* reaction Ru(Me-amd)2* + H* → Ru(Me-amd)* + HMe-amd* on Al-terminated RuAl(100), HMe-amd: N,N'-dimethylacetamidine, Me-amd: N,N'-dimethylacetamidinate: r2SCAN+rVV10//rev-vdW-DF2 (remark: this method puts whole depositions too far uphill) ΔE_rxn (species adsorbed separately) 0.76 eV
* SiCl₃N(CH₃)₂* dissociation to N(CH₃)₂* + SiCl₃* on Si-terminated WSi₂(112) (tetragonal phase): RPBE//rev-vdW-DF2 (remark: not checked against measurements) ΔE_rxn (species adsorbed separately) -1.37 eV
* reaction Al(iPr-amd)(C2H5)* → Al(iPr-amd)* + C2H5* on Al-terminated θ-CuAl2(001), iPr-amd: N,N'-diisopropylacetamidinate: RPBE//rev-vdW-DF2 (remark: this method puts whole depositions too far uphill) ΔE_rxn (species adsorbed separately) 0.23 eV
* *CH₂ + *O → *CH + *OH on Ir(211): RPBE//rev-vdW-DF2 (remark: not checked against measurements) ΔE_rxn (species adsorbed separately) 0.00 eV
* amorphous InGaZnO₄ with a surface OH concentration of 6.9 per nm², reaction O-H* + O-ZrCl3* → (O)2ZrCl2* + HCl (later ligand exchange; following O-H* + ZrCl4 → O-ZrCl3* + HCl; the grafted Zr is bonded to one O and one OH of the surface), in-plane supercell area 1.16 nm²: rev-vdW-DF2//r2SCAN+rVV10 (remark: not checked against measurements; one patch of a glass that a learned potential made) ΔE_rxn (separated products) 1.34 eV
* H-covered Si(110), reaction H* + H* → H2(g) (recombinative desorption) at two top atoms that surface each other across a trough (Si-H and Si-H), in-plane supercell area 1.25 nm²: HSE06-D3(BJ)//r2SCAN+rVV10 (remark: not checked against measurements) ΔE_rxn (separated products) 2.32 eV, energy change of reaction up to the adsorbed products 2.27 eV, desorption energy of the gaseous product 0.05 eV
* the reaction MoCl3* → MoCl2* + Cl* on Mo/Si-terminated tetragonal MoSi2(110): RPBE//rev-vdW-DF2 (remark: this method puts whole depositions too far uphill) ΔE_rxn (species adsorbed separately) -0.09 eV
* surface reaction CH₄_ads → CH₃_ads + H_ads on single-crystal Ni(111): optB88-vdW//rev-vdW-DF2 (remark: not checked against measurements) ΔE_rxn (species adsorbed separately) 0.02 eV
* OH-terminated amorphous TiO₂ (4.1 OH nm⁻²), reaction [C5H7O2]* + HfCl4 → Cl* + [C5H7O2]HfCl3* at a full inhibitor layer of acetylacetone (enol) (bound by Hacac + OH* → C5H7O2* + H2O; 2.0 per nm²), less one molecule per cell,, in-plane cell area 1.46 nm²: ωB97M-V//r2SCAN+rVV10 (remark: not checked against measurements; one patch of a glass that a learned potential made) energy change of reaction from isolated reactants to adsorbed products -1.40 eV
* otherwise clean Si₀.₅Ge₀.₅(001)-(2×1) coherently strained to Si (−2.0% strain), reaction Cl* + H* → HCl(g) (recombinative desorption) at neighbouring atoms of two dimers in one row (Si-Cl and Ge-H), in-plane supercell area 2.36 nm²: HSE06-D3(BJ)//r2SCAN+rVV10 (remark: not checked against measurements; one random arrangement of the alloy) ΔE_rxn (separated products) 2.10 eV, energy change of reaction up to the adsorbed products 1.66 eV, desorption energy of the gaseous product 0.44 eV
* amorphous HfO2 with 6.7 OH per nm², reaction [C4H10O3P]H* + Hf(MeCp)2Me(OMe) → [C4H10O3P]Hf(MeCp)2(OMe)* + CH4 (Hf(MeCp)2Me(OMe) = methoxo(methyl)bis(methylcyclopentadienyl)hafnium) at a full inhibitor layer of butylphosphonic acid (bound by BuPO3H2 + OH* → PC4H10O3* + H2O; 3.3 per nm²), 1.19 nm² cell: r2SCAN+rVV10 (remark: not checked against measurements; one patch of a glass that a learned potential made; other bonds change too) energy change of reaction from isolated reactants to adsorbed products -1.19 eV, ΔE, separated reactants → separated products -2.00 eV
* non-crystalline Hf₂Si₂O₅N₂, reaction Hf-N + HF → Hf-F + H-N of one molecule with one Hf-N bond, scission of a representative 2.21 Å bond, with 5 O and 1 N around the attacked hafnium and 1 Si and 3 Hf around the leaving nitrogen, whose other bonds lie 99°, 104° and 120° from it: rev-vdW-DF2 on r2SCAN+rVV10 geometries (remark: the same calculation in r2SCAN+rVV10 missed its lab check on reaction energies; a learned potential made the glass; other bonds change too; the search is unsure in glasses with a metal; the molecule splits at another bond first; the attacked bond doesn't fully break) reaction energy relative to the gas-phase molecule and the pristine glass (negative = exothermic) -0.42 eV
* reaction Mo((CH3)3CN)2(N(CH3)2)2* + O* → Mo(CH3C(CH2)(CH3)N)((CH3)3CN)(N(CH3)2)2* + OH* on Mo(111): RPBE//rev-vdW-DF2 (remark: this method puts whole depositions too far uphill) ΔE_rxn (species adsorbed separately) 0.14 eV
* SiClCH3(ads) → SiCH3(ads) + Cl(ads) on the Cu(111) surface: RPBE//rev-vdW-DF2 (remark: not checked against measurements) ΔE_rxn (species adsorbed separately) 0.11 eV
* Ir(CH₂CHCH)* dissociation into Ir* and CH₂CHCH* on Si-terminated IrSi(011) (b < a < c setting): rev-vdW-DF2 (remark: this method puts whole depositions too far uphill) ΔE_rxn (species adsorbed separately) 0.34 eV
* bare Ru(0001) surface, reaction Cl* + SiMe3* → SiMe3Cl (ligand's removal by a reducing agent's fragment; following SiMe3Cl → SiMe3* + Cl*; the grafted Si is bonded to three Ru of the surface), in-plane supercell area 1.01 nm²: r2SCAN+rVV10 (remark: not checked against measurements) ΔE_rxn (separated products) 2.32 eV, energy change of reaction up to the adsorbed products 1.46 eV, desorption energy of the gaseous product 0.86 eV
* PSG with a cation fraction P/(P + Si) of 1/9 (model Si₃₂P₄O₇₄), reaction P-O + NH3 → P-NH2 + H-O of one molecule with one P-O bond, for one 1.58 Å P–O bond chosen for its low-energy transition state, attacked P coordinated by 4 O, leaving O by 2 P, P–O–P angle 132°: rev-vdW-DF2 on r2SCAN+rVV10 geometries (remark: the same calculation in r2SCAN+rVV10 missed its lab check on reaction energies; the glass is a bond-switching model) reaction energy relative to the gas-phase molecule and the pristine glass (negative = exothermic) -0.12 eV
* bare Pt(111), reaction Mo(CO)6 → Mo(CO)5* + CO*, 1.07 nm² cell: rev-vdW-DF2//r2SCAN+rVV10 (remark: not checked against measurements; its electronic state is in doubt) reaction energy to the adsorbed products relative to the separated reactants (annealed surface) -3.18 eV
* reaction Co(acac)* → Co(CH3C(O)CHC(CH2)O)* + H* on Si-terminated CoSi2(111), acac: acetylacetonate: optB88-vdW//rev-vdW-DF2 (remark: this method puts whole depositions too far uphill) ΔE_rxn (species adsorbed separately) -0.14 eV
* CH₃Br(ads) → CH₃(ads) + Br(ads) on Si-terminated TaSi₂(101̄2): r2SCAN+rVV10//rev-vdW-DF2 (remark: not checked against measurements) ΔE_rxn (species adsorbed separately) -2.03 eV
* the reaction AlBr2I* → AlBr2* + I* on Al/Sc-terminated Al3Sc(111): rev-vdW-DF2 (remark: this method puts whole depositions too far uphill) ΔE_rxn (species adsorbed separately) -0.15 eV
* dissociation of Mo(NH₂)Br* into MoBr* and NH₂* on Mo/N-terminated β-Mo₂N(001): optB88-vdW//rev-vdW-DF2 (remark: this method puts whole depositions too far uphill; the program warned about an electronic state) ΔE_rxn (species adsorbed separately) 0.74 eV
* SiH₃F* → SiH₂F* + H* step on the Si-terminated PtSi(011) slab (axes b < a < c): rev-vdW-DF2 (remark: not checked against measurements) ΔE_rxn (species adsorbed separately) -1.27 eV
* OH-terminated amorphous SiO₂ (4.1 OH nm⁻²), reaction [CHO2]* + MoO2Cl2 → Cl* + [CHO2]MoO2Cl at a full inhibitor layer of HCOOH (bound by HCOOH + OH* → CHO2* + H2O; 4.1 per nm²), in-plane cell area 1.45 nm²: r2SCAN+rVV10 (remark: not checked against measurements; one patch of a glass that a learned potential made; the slab has a lower form) energy change of reaction from isolated reactants to adsorbed products -0.29 eV, ΔE, separated reactants → separated products 0.37 eV
* Rh(111) surface reaction between an adsorbed hfac ligand and H₂O* that produces H(hfac)* and OH*, Hhfac: hexafluoroacetylacetone (enol), hfac: hexafluoroacetylacetonate: RPBE//rev-vdW-DF2 (remark: not checked against measurements) ΔE_rxn (species adsorbed separately) 0.25 eV
* elementary step cyclo[CH₂CH₂CH₂CHCHCH]* → 1,3-CHD* + H* over W(110), chd: 1,3-cyclohexadiene: r2SCAN+rVV10//rev-vdW-DF2 (remark: not checked against measurements) ΔE_rxn (species adsorbed separately) -0.64 eV
* wurtzite CoO(0001) with 5.7 bridging OH per nm² (a model of cobalt's native oxide), reaction [C6H6N]* + Hf(NMe2)4 → NMe2* + [C6H6N]Hf(NMe2)3 (Hf(NMe2)4 = tetrakis(dimethylamido)hafnium) at a full inhibitor layer of aniline (bound by aniline + OH* → C6H6N* + H2O; 3.6 per nm²), less one molecule per cell,, 1.40 nm² cell: rev-vdW-DF2//r2SCAN+rVV10 (remark: not checked against measurements; in the adsorbed product the ligand only bridges to the surface; this method nearly closes the oxide's gap) energy change of reaction from isolated reactants to adsorbed products -0.68 eV
* OH-terminated amorphous Al₂O₃ (7.2 OH nm⁻²), reaction [C3H7O]* + MoO2Cl2 → Cl* + [C3H7O]MoO2Cl at a full inhibitor layer of isopropanol (bound by iPrOH + OH* → C3H7O* + H2O; 3.6 per nm²), in-plane cell area 1.11 nm²: optB88-vdW//r2SCAN+rVV10 (remark: not checked against measurements; one patch of a glass that a learned potential made; the slab has a lower form) ΔE, separated reactants → separated products 0.50 eV
* surface reaction C₂H₂_ads → CHC_ads + H_ads on CoAl(110), Al/Co termination: r2SCAN+rVV10//rev-vdW-DF2 (remark: not checked against measurements; the slab's lower magnetic state isn't used) ΔE_rxn (species adsorbed separately) 0.30 eV
* SiBr₃Cl(ads) → SiBr₂Cl(ads) + Br(ads) on Si-terminated NbSi₂(101̄2): rev-vdW-DF2 (remark: not checked against measurements) ΔE_rxn (species adsorbed separately) -1.50 eV
* (111)-oriented TiN terminated by a full monolayer of NH instead of the next plane of nitrogen, reaction N-H* + Ru(EtCp)2 → N-Ru(EtCp)* + EtCpH (Ru(EtCp)2 = bis(ethylcyclopentadienyl)ruthenium), in-plane cell area 0.93 nm²: optB88-vdW//r2SCAN+rVV10 (remark: not checked against measurements; the gaseous product is hardly bound there) energy change of reaction from isolated reactants to adsorbed products 0.73 eV
* reaction SiCl* → Cl* + Si* on Sc/Si-terminated ScSi(010) (axes c < a < b): RPBE//rev-vdW-DF2 (remark: not checked against measurements; a bond is so stretched that an adsorbate may be little more than its pieces; the program warned about an electronic state) ΔE_rxn (species adsorbed separately) -1.32 eV